Simulation summary

We ran HISS on an O vacancy with added F near the interface of amorphous Al2O3 on amorphous InGaZn4O7 (0.2 Å into the amorphous InGaZn4O7 from interface 2) (remark: one site in one model; shallow levels aren't counted; includes a wider rearrangement of the stack) and found that its Fermi-level-independent charge state in the band gap of amorphous InGaZn4O7 is 1 e.
We ran r²SCAN on V_O near the a-HfO2/a-InGaZn4O7 interface (a-HfO2 side, 1.8 Å from interface 1, site with 3 Hf nearest neighbors) (remark: one site in one model; shallow levels aren't counted; the defect moves or rebonds away from this site; a lower structure may be missing) and found that its Fermi-level-independent charge state in the band gap of amorphous InGaZn4O7 is 2 e.